Computed values

According to r2SCAN+rVV10, GaSiAsS (space group P-6m2) has a ΔH_f of -0.4 eV per atom.